DFT results

GGA-PBEsol run on MgHfO₃ (R-3) finished: second-order elastic constant C33 = 230.3 GPa, second-order elastic constant C44 = 71.14 GPa, VRH Poisson's ratio = 0.286, speed of sound (longitudinal, polycrystalline) = 5.952 km/s, aggregate shear-wave velocity VS = 3.257 km/s, elastic Debye temperature θD = 480.1 K
optB88-vdW run on Sr₂SbBr (I4₁/amd) finished: second-order elastic constant C33 = 43.90 GPa, second-order elastic constant C44 = 13.05 GPa, VRH Poisson's ratio = 0.234, speed of sound (longitudinal, polycrystalline) = 3.502 km/s, aggregate shear-wave velocity VS = 2.063 km/s, elastic Debye temperature θD = 205.1 K
HSE run on Ba₂Cd₃Ge (R-3m) finished: second-order elastic constant C33 = 50.76 GPa, second-order elastic constant C44 = 18.88 GPa, VRH Poisson's ratio = 0.275, speed of sound (longitudinal, polycrystalline) = 3.031 km/s, aggregate shear-wave velocity VS = 1.690 km/s, elastic Debye temperature θD = 182.4 K
r²SCAN run on LaScP (I4/mmm) finished: second-order elastic constant C33 = 128.8 GPa, second-order elastic constant C44 = 27.49 GPa, VRH Poisson's ratio = 0.298, speed of sound (longitudinal, polycrystalline) = 4.923 km/s, aggregate shear-wave velocity VS = 2.641 km/s, elastic Debye temperature θD = 305.7 K
GGA-PBEsol run on HfPt₂O₆ (P-31m) finished: second-order elastic constant C33 = 215.5 GPa, second-order elastic constant C44 = 138.2 GPa, VRH Poisson's ratio = 0.316, speed of sound (longitudinal, polycrystalline) = 5.675 km/s, aggregate shear-wave velocity VS = 2.944 km/s, elastic Debye temperature θD = 437.6 K
N12 run on Mg₂NbPd₃ (P4/mmm) finished: second-order elastic constant C33 = 154.1 GPa, second-order elastic constant C44 = 76.57 GPa, VRH Poisson's ratio = 0.301, speed of sound (longitudinal, polycrystalline) = 4.958 km/s, aggregate shear-wave velocity VS = 2.643 km/s, elastic Debye temperature θD = 351.5 K
r²SCAN run on Hf2N2S (P-3m1) finished: second-order elastic constant C33 = 290.6 GPa, second-order elastic constant C44 = 102.4 GPa, VRH Poisson's ratio = 0.288, speed of sound (longitudinal, polycrystalline) = 5.551 km/s, aggregate shear-wave velocity VS = 3.030 km/s, elastic Debye temperature θD = 416.3 K
GGA-PBEsol run on V₄AuC₂P (P-6m2) finished: second-order elastic constant C33 = 360.3 GPa, second-order elastic constant C44 = 100.3 GPa, VRH Poisson's ratio = 0.299, speed of sound (longitudinal, polycrystalline) = 6.615 km/s, aggregate shear-wave velocity VS = 3.542 km/s, elastic Debye temperature θD = 522.1 K
HSE run on CaAuCuSi₂ (I-4m2) finished: second-order elastic constant C33 = 192.2 GPa, second-order elastic constant C44 = 59.49 GPa, VRH Poisson's ratio = 0.286, speed of sound (longitudinal, polycrystalline) = 4.932 km/s, aggregate shear-wave velocity VS = 2.699 km/s, elastic Debye temperature θD = 344.5 K
GGA-PBEsol run on Ti₃MoSi₂ (P-3m1) finished: second-order elastic constant C33 = 349.5 GPa, second-order elastic constant C44 = 49.97 GPa, free-carrier plasma energy averaged over all directions = 3.392 eV, ωp (basal plane) = 3.082 eV, unscreened plasma frequency along c = 3.941 eV, direction-averaged ρλ = 12.83 10⁻¹⁶ Ω m²
GGA-PBEsol run on ScZrTi₂P₂ (I4mm) finished: second-order elastic constant C33 = 298.5 GPa, second-order elastic constant C44 = 96.43 GPa, VRH Poisson's ratio = 0.248, speed of sound (longitudinal, polycrystalline) = 7.126 km/s, aggregate shear-wave velocity VS = 4.127 km/s, elastic Debye temperature θD = 541.2 K
HSE run on SrSnF₆ (R-3) finished: second-order elastic constant C33 = 54.95 GPa, second-order elastic constant C44 = 41.02 GPa, VRH Poisson's ratio = 0.317, speed of sound (longitudinal, polycrystalline) = 4.722 km/s, aggregate shear-wave velocity VS = 2.446 km/s, elastic Debye temperature θD = 295.1 K
HSE run on Pt₄GaSi (P4/mmm) finished: second-order elastic constant C33 = 350.6 GPa, second-order elastic constant C44 = 62.73 GPa, VRH Poisson's ratio = 0.329, speed of sound (longitudinal, polycrystalline) = 4.565 km/s, aggregate shear-wave velocity VS = 2.305 km/s, elastic Debye temperature θD = 307.1 K
HSE run on Co₂Zn₂Ge (P-3m1) finished: second-order elastic constant C33 = 256.7 GPa, second-order elastic constant C44 = 48.90 GPa, VRH Poisson's ratio = 0.322, speed of sound (longitudinal, polycrystalline) = 5.272 km/s, aggregate shear-wave velocity VS = 2.699 km/s, elastic Debye temperature θD = 379.9 K
GGA-PBEsol run on BeAgVO₄ (I-4) finished: second-order elastic constant C33 = 102.6 GPa, second-order elastic constant C44 = 26.86 GPa, VRH Poisson's ratio = 0.335, speed of sound (longitudinal, polycrystalline) = 5.221 km/s, aggregate shear-wave velocity VS = 2.598 km/s, elastic Debye temperature θD = 372.0 K
HSE run on BaMg₄Ga₂Si (P4/mmm) finished: second-order elastic constant C33 = 90.32 GPa, second-order elastic constant C44 = 40.13 GPa, VRH Poisson's ratio = 0.190, speed of sound (longitudinal, polycrystalline) = 5.168 km/s, aggregate shear-wave velocity VS = 3.196 km/s, elastic Debye temperature θD = 363.4 K